Simulation summary

When rhombohedral Sc2Mg3O6 (No. 160) is calculated with r2SCAN, the V/N is 12 Å3/atom.